r2SCAN gives HNSi2Sr6 (space group R-3, rhombohedral) a mass density of 3.66 g/cm³, an energy relative to the most stable decomposition products of 10 meV/atom and a cohesive energy per atom of 3.31 eV per atom.

r2SCAN predicts that Ba3Ga2Si2 (space group Immm, orthorhombic) has a mass density of 4.71 g/cm³, an energy relative to the most stable decomposition products of -5 meV/atom, a cohesive energy per atom of 3.58 eV per atom and a density of states at the Fermi level of 0.35 per eV per atom.

r²SCAN+rVV10 predicts that BClHf (space group R3m, rhombohedral) has a mass density of 8.27 g/cm³, a cohesive energy per atom of 6.27 eV per atom and a density of states at the Fermi level of 0.156 per eV per atom.

r2SCAN gives NiSi8 (space group R3m) a mass density of 2.90 g/cm³, an energy relative to the most stable decomposition products of 73 meV/atom, a cohesive energy per atom of 4.71 eV per atom and a density of states at the Fermi level of 0.15 per eV per atom.

PBEsol predicts that HfSn (space group P213) has a mass density of 11.26 g/cm³ and a density of states at the Fermi level of 0.89 per eV per atom.

r2SCAN gives B2K3O12Ta3 (space group P-62m, hexagonal) a mass density of 5.54 g/cm³, an energy relative to the most stable decomposition products of -16 meV/atom and a cohesive energy per atom of 6.51 eV per atom. As measured, B2K3O12Ta3 (P-62m) has a density of 5.61 g/cm³ (single crystal, measured density).

r2SCAN gives full-Heusler Ni2SnTm a mass density of 10.45 g/cm³, an energy relative to the most stable decomposition products of 48 meV/atom and a density of states at the Fermi level of 0.63 per eV per atom.

PBEsol predicts that rhombohedral LaNiO3 has a mass density of 7.46 g/cm³ and a density of states at the Fermi level of 0.38 per eV per atom. In the lab, it shows a density of 7.212 g/cm³ (perovskite, from unit-cell volume).

r2SCAN gives SSiZr (space group R-3m, rhombohedral) a mass density of 4.00 g/cm³, an energy relative to the most stable decomposition products of 223 meV/atom, a cohesive energy per atom of 5.57 eV per atom and a density of states at the Fermi level of 0.36 per eV per atom. When SSiZr (tetragonal, P4/nmm) is measured, the density is 4.91 g/cm³ (directly measured density).

r²SCAN+D4 gives SbSBr (space group Pnma) a mass density of 4.76 g/cm³ and an energy relative to the most stable decomposition products of -40 meV/atom. In experiments on it, the density is 4.94 g/cm³ (298 K, X-ray).

r2SCAN gives H2LaSi2Y (space group Amm2, orthorhombic) a mass density of 4.76 g/cm³, an energy relative to the most stable decomposition products of 10 meV/atom, a cohesive energy per atom of 4.46 eV per atom and a density of states at the Fermi level of 0.14 per eV per atom.

r2SCAN gives GaKO2 (space group Pna21, orthorhombic) a mass density of 3.82 g/cm³, an energy relative to the most stable decomposition products of 10 meV/atom and a cohesive energy per atom of 4.38 eV per atom. In the lab, GaKO2 (Pbca) shows a density of 3.78 g/cm³.